Task: estimate the RS-DDH result for TiSi4C5 in P3m1, #156.
Answer: computed band gap 1.65 eV

Task: estimate the HSE result for Sn6SiS4O4 in F-43m, #216.
Answer: computed band gap 0.61 eV

Task: estimate the DFT-LDA result for wurtzite ZnO in P63mc.
Answer: computed smallest valence-to-conduction band gap at the same k-point 0.745 eV
In experiments on it, the band gap is 3.2 eV (bulk).

Task: estimate the HSE result for Pt2IBr3 in P1 (-3% biaxial strain in the (001) plane, other dimensions held).
Answer: computed band gap 2.28 eV

Task: estimate the optB88-vdW result for PdPtTe2 in C2/m, #12.
Answer: computed band gap 0.00 eV

Task: estimate the vdW-DF3-opt2 result for Ca3SeTe2 in Immm, #71.
Answer: lowest optical phonon frequency at Γ (imaginary shown as negative) 73.03 1/cm

Q: What does r²SCAN give for BaLa3Pd in Pm-3m, #221 (keeping the BaSr3Pd lattice)?
A: The N(E) within ~0.2 eV of EF is 2.280 states/eV per atom.

Q: What does HSE give for GaAl2B2Sb5 in R3m?
A: The computed smallest valence-to-conduction band gap at the same k-point is 0.248 eV.

Task: estimate the DFT-LDA result for MgAgCl3 in R-3 (remark: without LO-TO splitting).
Answer: highest phonon wavenumber at q = 0 (without LO–TO splitting) 304 1/cm

Q: What does r2SCAN+D3(BJ) give for Ta2AgBr12 in P-1, #2?
A: The avg. NN distance rNN is 2.518 Å, the lattice parameter a is 6.587 Å, the cell parameter along the b axis is 6.942 Å, the unit-cell edge length c is 11.35 Å and the mean first-shell distance at the Br site is 2.558 Å.

Task: estimate the HSE result for Cd2GeTe4 in I-4, #82.
Answer: computed smallest valence-to-conduction band gap at the same k-point 1.322 eV

Task: estimate the rVV10 result for Ta3PtN in Pm-3m, #221 (keeping the V3PtN lattice).
Answer: N(E) within ~0.2 eV of EF 0.599 states/eV per atom

Q: What does r²SCAN give for BaCuAs in P-6m2?
A: The lowest optical phonon frequency at Γ (imaginary shown as negative) is 98.80 1/cm.

Q: What does HSE give for chalcopyrite CuGaSe2 in I-42d, #122 (-0.8% [100] uniaxial strain)?
A: The computed band gap is 1.37 eV.
When unstrained CuGaSe2 (I-42d) is measured, the band gap is 1.63 eV.

Q: What does GGA-PBEsol give for CaCuRuGe2 in I-4m2, #119?
A: The elastic stiffness constant C33 is 151.3 GPa, the elastic stiffness constant C44 is 56.70 GPa, the direction-averaged ωp is 3.915 eV, the ħω_p,ab is 4.117 eV, the Drude ħω_p (c-axis component) is 3.475 eV and the ρ0λ averaged over transport directions is 13.87 10⁻¹⁶ Ω m².

Task: estimate the WC result for Pb3SeTe2 in P-3m1.
Answer: computed band gap 0.59 eV

Q: What does PET-OMAD-S (machine-learned potential) give for NbZr2CN2 in I4mm, #107?
A: The bulk modulus B0 is 247 GPa.

Task: estimate the r2SCAN-L result for RbLiCdO2 in C2/m.
Answer: computed smallest valence-to-conduction band gap at the same k-point 1.527 eV

Task: estimate the r²SCAN result for HfRhPdZn in I-4m2 (on the lattice of HfRhNiZn).
Answer: avg. NN distance rNN 2.678 Å and average Pd-site bond length (12 nearest neighbors) 2.744 Å

Q: What does HSE give for Pd3Ga in Pm-3m, #221?
A: The mean atomic volume is 14.7 Å³ per atom.

Task: estimate the rVV10 result for ordered W0.25Mo0.75Te2 in Imm2, #44.
Answer: bulk modulus B0 40 GPa

Q: What does SevenNet-0 (machine-learned potential) give for Au2NiIn in I-4m2, #119?
A: The mean atomic volume is 17.1 Å³ per atom.

Task: estimate the r²SCAN result for GaAl2P3 in P3m1, #156.
Answer: lowest optical phonon frequency at Γ (imaginary shown as negative) 87.36 1/cm, lattice thermal conductivity at 300 K, averaged over x, y and z 53.27 W/m·K, κ_lat ⊥ c at 300 K 61.13 W/m·K, lattice contribution to the c-axis thermal conductivity at 300 K 37.57 W/m·K and average κL at 300 K (isotopically pure) 54.48 W/m·K

Q: What does LAK give for Zr2FeRh in P4/mmm, #123?
A: The N(E) within ~0.2 eV of EF is 0.620 states/eV per atom, the average Fermi velocity is 3.976 10⁵ m/s, the degree of spin polarisation around EF is 21.13 % and the maximum site-projected spin moment is 2.094 μB.

Task: estimate the SevenNet-0 (machine-learned potential) result for La3P2Se in C2/m, #12.
Answer: mean atomic volume 28.0 Å³ per atom

Q: What does MACE-MPA-0 (machine-learned potential) give for Lu2AsBi in R-3m, #166?
A: The elastic stiffness constant C44 is 52.09 GPa, the Hill-averaged Poisson ratio is 0.264, the longitudinal sound velocity vl (polycrystalline) is 3.380 km/s, the shear sound speed (polycrystalline) is 1.914 km/s and the ΘD (elastic) is 213.1 K.

Q: What does DFT-LDA give for ordered SrAgSi0.5Ge0.5 in P4mm, #99?
A: The N(E) within ~0.2 eV of EF is 0.564 states/eV per atom.

Q: What does r²SCAN give for LiKSSe4 in I-4, #82?
A: The formation energy is -0.37 eV atom⁻¹.

Task: estimate the r2SCAN+rVV10 result for Rb2CuBr3Cl in Amm2 (on the lattice of Rb2AgBr3Cl).
Answer: maximum site-projected spin moment 0.498 μB

Task: estimate the SevenNet-l3i5 (machine-learned potential) result for Pb2AlTaO6 in Fm-3m, #225 (-1% equibiaxial strain in (001)).
Answer: mean atomic volume 12.3 Å³ per atom

Q: What does PBEsol+DMFT give for TaRhPt in P63/mmc?
A: The long-time d-shell moment in the paramagnet (maximum over sites) is 0.000 μB, the maximum equal-time d-shell moment is 1.229 μB and the quasiparticle mass enhancement 1/Z is 1.017.

Task: estimate the rSCAN result for cubic Rb2TeBr6.
Answer: harmonic mean of the directional hole effective masses 1.545 mₑ